{"formula": "amorphous indium gallium zinc oxide with an atomic ratio of In:Ga:Zn = 10:1:1", "case": "O atom (bonded to 4 In; 3.51 Å from the defect) at an O vacancy holding one H (charge +1; as H on metal; the missing O was bonded to 4 In; nearest metals In at 2.2 Å, In at 2.2 Å, In at 2.3 Å, In at 2.3 Å and In at 3.4 Å)", "xc": "DFT-r2SCAN", "remark": "such values missed their lab check; a learned potential made the glass", "quadrupole coupling C_Q of ¹⁷O [MHz]": 1.98, "field-gradient asymmetry η": 0.81}